Al3RhGa2 (space group Immm)
functional: PBEsol
bulk modulus K: 105 GPa

BaSr₂Zn intermetallic (space group P4/mmm)
functional: MACE-MPA-0 (machine-learned potential)
bulk modulus K: 18 GPa